Calculated properties

The etch step *TiCl + HF(g) → *TiCl-F + H (on 1 O) (HF splitting its H-F bond) on rutile TiO2(110) after chlorination to a terminal Cl density of 2.6/nm² and a bridging Cl density of 2.6/nm² (surface unit cell of 1.15 nm²) was studied in r2SCAN+rVV10 (remark: includes the strain of a crowded layer; sensitive to the slab's thickness; the saddle covers only a later part of the step; the saddle may be that of another motion), where its Bader charge of the reacting Ti atom at the transition state equals 2.35 e, its Bader charge of the reacting O atom at the transition state equals -1.02 e, its Bader charge of the reacting F atom at the transition state equals -0.74 e and its Bader charge of the reacting H atom at the transition state equals 0.76 e.